First-principles data

At the r2SCAN+rVV10 level, the ligand transfer F* + SiCl4 → Cl* + SiFCl3, which hands Cl to a top Sn atom (originally bonded to 5 O and 1 F) on rutile SnO2(110) fluorinated to a coverage of 9.3 F atoms/nm² (simulation cell with a 1.29 nm² cross-section parallel to the surface) (remark: sensitive to the slab's thickness) shows a bond length of the newly formed Cl–Sn bond in the product state of 2.31 angstrom.